Calculated properties

Within DFT (r2SCAN), tetragonal NbNi₄P₂ [P4₂/mnm, No. 136] is found to have a cell volume per atom of 11.6 Å3/atom.